- a-InGaZnO4 cooled at a rate of 270 × 10¹² K/s, O atom (neighbours Ga at 1.86 Å (which has 4 O), Ga at 1.99 Å (5 O), Zn at 2.04 Å (4 O), Zn at 2.47 Å (4 O); 2.45 Å from the defect) at an O vacancy holding one H (charge +1; as H on metal; the missing O was bonded to 1 Ga and 3 Zn; nearest metals Ga at 1.8 Å, Zn at 2.1 Å, Zn at 2.3 Å, Zn at 2.8 Å and Zn at 2.9 Å): LAK on r2SCAN geometries (remark: such values missed their lab check; a learned potential made the glass) C_Q (e²qQ/h) of ¹⁷O -2.98 MHz, quadrupole asymmetry parameter η 0.82